First-principles data

CaLaMg4As4 [C2/m] / optPBE-vdW / density of states within about 0.4 eV of the Fermi energy 0.307 states/eV per atom / alloy formation enthalpy from the P-3m1 parent compounds CaMg<sub>2</sub>As<sub>2</sub> and LaMg<sub>2</sub>As<sub>2</sub> 16.23 meV per atom
Ti3AgN2 [P63/mmc] / HISS+SOC (remark: doubtful: the average over energy may be far from the value at the Fermi level itself, and can even change the other way) / density of states within about 0.4 eV of the Fermi energy 0.424 states/eV per atom
Al<sub>3</sub>Co<sub>4</sub>Si<sub>4</sub> [I-43m], on the lattice of Mg3Co4Si4 / MS2 / density of states within about 0.4 eV of the Fermi energy 0.408 states/eV per atom
FeIr<sub>3</sub> [P4/mmm], +2.25% biaxial strain in the (001) plane / vdW-DF-C09 / density of states within about 0.4 eV of the Fermi energy 1.095 states/eV per atom / largest single-site spin moment (m<sub>max</sub>) 2.409 μB
Au2P2Se3S [P1] / LDA / density of states within about 0.4 eV of the Fermi energy 0.238 states/eV per atom
ordered TiS<sub>0.4</sub>Se<sub>1.2</sub>Te<sub>0.4</sub> [P3m1], +1% biaxial strain in the (0001) plane / LDA / density of states within about 0.4 eV of the Fermi energy 0.489 states/eV per atom
W<sub>3</sub>Nb<sub>2</sub>MoRu<sub>3</sub>Ni<sub>3</sub> [P-1] / r²SCAN+rVV10 (remark: doubtful: the average over energy may be far from the value at the Fermi level itself, and can even change the other way) / density of states within about 0.4 eV of the Fermi energy 0.642 states/eV per atom
ZrVW [Imma] / BEEF-vdW / density of states within about 0.4 eV of the Fermi energy 1.281 states/eV per atom
ordered PbGe<sub>3.5</sub>Si<sub>1.5</sub> [P3m1] / r²SCAN / density of states within about 0.4 eV of the Fermi energy 0.142 states/eV per atom
TiNb5Fe4Pd2 [I4/mmm] / GAM / density of states within about 0.4 eV of the Fermi energy 0.968 states/eV per atom
Cu<sub>5</sub>Au [P2/m] / r²SCAN+SOC / density of states within about 0.4 eV of the Fermi energy 0.292 states/eV per atom
ordered NbNiSi<sub>0.5</sub>Ge<sub>0.5</sub> [Imma] / GGA-PBEsol / density of states within about 0.4 eV of the Fermi energy 0.704 states/eV per atom / polycrystalline shear modulus in the Voigt-Reuss-Hill approximation 97.16 GPa / modulus of elasticity (Hill average) 252.8 GPa / highest Γ-point phonon frequency of the simulation cell 402.9 cm-1 / alloy formation enthalpy from the P4/nmm parent compounds NbNiSi and NbNiGe 2.872 meV per atom / ν<sub>VRH</sub> 0.301
tetrapalladium sulfide [P-42<sub>1</sub>c] / mBEEF / density of states within about 0.4 eV of the Fermi energy 0.558 states/eV per atom
WIr<sub>2</sub>Rh [Cmcm] / BEEF-vdW / density of states within about 0.4 eV of the Fermi energy 0.688 states/eV per atom / alloy formation enthalpy from the P63/mmc parent compounds WIr<sub>3</sub> and WRh<sub>3</sub> -5.071 meV per atom
Co2RhNi3Mg6 [Immm], -1% biaxial strain in the (001) plane / r²SCAN / density of states within about 0.4 eV of the Fermi energy 0.622 states/eV per atom / total energy per atom referenced to zero strain 1.987 meV per atom / mean in-plane stress σ<sub>∥</sub> (positive = tensile) -2.413 GPa
MgP [P-62m] / GGA-PBEsol / density of states within about 0.4 eV of the Fermi energy 0.204 states/eV per atom
Ti<sub>3</sub>V<sub>3</sub>C<sub>4</sub>Si<sub>2</sub> [P3m1], on the lattice of Ti3Ta3C4Si2 / vdW-DF-cx / density of states within about 0.4 eV of the Fermi energy 0.503 states/eV per atom
CdMgSn [P4/nmm] / LDA / density of states within about 0.4 eV of the Fermi energy 0.365 states/eV per atom
MgCd<sub>2</sub>Ir<sub>2</sub>Ag [I4mm] / r²SCAN / density of states within about 0.4 eV of the Fermi energy 0.424 states/eV per atom / highest Γ-point phonon frequency of the simulation cell 292.6 cm-1 / alloy formation enthalpy from the P4/mmm parent compounds Mg<sub>3</sub>Ir<sub>2</sub>Ag and Cd<sub>3</sub>Ir<sub>2</sub>Ag -2.315 meV per atom
Ti<sub>2</sub>IrSi<sub>2</sub> [Immm] / r²SCAN (remark: doubtful: the average over energy may be far from the value at the Fermi level itself, and can even change the other way) / density of states within about 0.4 eV of the Fermi energy 0.693 states/eV per atom
CaEu<sub>3</sub>Sn<sub>8</sub> [P-3m1] / PBEsol+SOC / density of states within about 0.4 eV of the Fermi energy 1.111 states/eV per atom / largest single-site spin moment (m<sub>max</sub>) 6.566 μB / maximum absolute local orbital moment 0.206 μB / alloy formation enthalpy from the P-3m1 parent compounds CaSn<sub>2</sub> and EuSn<sub>2</sub> 3.708 meV per atom
In<sub>3</sub>Ga<sub>3</sub>NPSb<sub>4</sub> [Pmm2] / LAK / density of states within about 0.4 eV of the Fermi energy 0.111 states/eV per atom
Fe<sub>2</sub>CoNiPd<sub>4</sub>P<sub>4</sub> [I-42m], +6.75% shear strain between [100] and [001] / mTASK / density of states within about 0.4 eV of the Fermi energy 0.318 states/eV per atom
Pd<sub>2</sub>Pt<sub>3</sub>Ag<sub>4</sub> [Fmm2] / LAK / density of states within about 0.4 eV of the Fermi energy 0.625 states/eV per atom
BaPtSi3 [I4mm] / GGA-PBEsol / density of states within about 0.4 eV of the Fermi energy 0.323 states/eV per atom / highest Γ-point phonon frequency of the simulation cell 351.8 cm-1
ordered Mo<sub>0.5</sub>W<sub>1.5</sub>N [Pmm2] / LAK / density of states within about 0.4 eV of the Fermi energy 0.330 states/eV per atom
Mg<sub>2</sub>CdSc<sub>6</sub>In<sub>3</sub> [C2/m] / LAK / density of states within about 0.4 eV of the Fermi energy 0.752 states/eV per atom
Ca<sub>6</sub>Ni<sub>2</sub>PdIn<sub>3</sub> [Cmmm] / LDA / density of states within about 0.4 eV of the Fermi energy 0.629 states/eV per atom
CoPt<sub>4</sub> [I4/m] / revTPSS / density of states within about 0.4 eV of the Fermi energy 1.230 states/eV per atom / degree of spin polarisation around E<sub>F</sub> -23.39 % / largest single-site spin moment (m<sub>max</sub>) 2.046 μB
Ca<sub>8</sub>Pd<sub>3</sub>Au [P422] / HSE06 / density of states within about 0.4 eV of the Fermi energy 0.507 states/eV per atom
Ta<sub>3</sub>Mo [P4/mmm] / LDA+SOC / density of states within about 0.4 eV of the Fermi energy 1.127 states/eV per atom
Ta<sub>2</sub>NbRu<sub>6</sub>Pt<sub>3</sub> [C2/m], at 4 GPa / LDA / density of states within about 0.4 eV of the Fermi energy 0.734 states/eV per atom